Calculated properties

Within PET-OMat-S (machine-learned potential), TaV5Nb (P-1) (at 20 GPa) is found to have a mean atomic volume of 13.5 Å^3/atom.
ScNiGa (P-62m) (+1.5% uniaxial strain along [1-100]) was studied in PET-OMat-S (machine-learned potential) (remark: doubtful: it relaxed to a cell whose proportions differ from the given one's by over 8%), where its mean atomic volume equals 15.7 Å^3/atom.